Calculated properties

TiTaW4 (space group Cmmm) | LDA (VWN) | DOS within ~0.2 eV of EF: 0.656 states/eV per atom
V3Co4Zn (space group R-3m) | r2SCAN | DOS within ~0.2 eV of EF: 0.605 states/eV per atom | spin polarisation in the vicinity of the Fermi level: 98.53 % | maximum local spin moment: 1.430 Bohr magnetons
Bi3FeO (space group Pm-3m) | TPSS (remark: not the ground state) | DOS within ~0.2 eV of EF: 0.908 states/eV per atom | maximum local spin moment: 2.858 Bohr magnetons
LaAu2Ga2 (space group I4/mmm) | HSE06 | DOS within ~0.2 eV of EF: 0.438 states/eV per atom
BaCaCuAl (space group R3m) | LDA | DOS within ~0.2 eV of EF: 0.885 states/eV per atom | average Fermi velocity: 2.964 10⁵ m/s
TaCuGaAl (space group Pmmm) | r2SCAN | DOS within ~0.2 eV of EF: 0.222 states/eV per atom | average Fermi velocity: 7.229 10⁵ m/s | intraband plasma frequency ωp (isotropic average): 5.197 eV | ρ0λ averaged over transport directions: 16.35 10⁻¹⁶ Ω m²
NbRhCu4 (space group F-43m), at 6 GPa | HSE12 | DOS within ~0.2 eV of EF: 0.099 states/eV per atom
LaZrCo2Si2 (space group P-3m1) | LDA | DOS within ~0.2 eV of EF: 0.830 states/eV per atom